| Crystal | Symmetry | System | Functional | Work function [eV] | measured |
|---|---|---|---|---|---|
| (10-11) Ta5Si3N surface | P6_3/mcm, #193 | - | r2SCAN | 4.0 | - |
| GdNi3 | R-3m | (01-12) surface | r2SCAN | 3.6 | - |
| (111) ScIn2Sn surface | P4/mmm, #123 | - | r2SCAN | 4.0 | - |
| (021) Y6Ag5Tl surface | Cmmm, #65 | - | r2SCAN | 3.0 | - |
| (11-1) MgRuO4 surface | P2_1/c, #14 | - | r2SCAN | 6.4 | - |
| (110) BaHg surface | Pm-3m, #221 | - | r2SCAN | 2.5 | - |
| (001) CaTi2Bi2O surface | P4/mmm, #123 | - | r2SCAN | 3.0 | - |
| (110) alpha-Sr surface | - | - | vdW-DF3-opt2 | 2.8 | Sr (fcc, Fm-3m): work function 2.74 eV (photoelectric) |
| (001) Hf2Ti3C4 surface | C2/m, #12 | - | r2SCAN | 3.3 | - |
| (010) BaAuIn2 surface | Cmcm, #63 | - | r2SCAN | 2.1 | - |
| HfMoAl6 | P4/mmm | (111) surface | r2SCAN | 4.2 | - |
| (101) CaAu3Sn2 surface | C2/m, #12 | - | r2SCAN | 4.4 | - |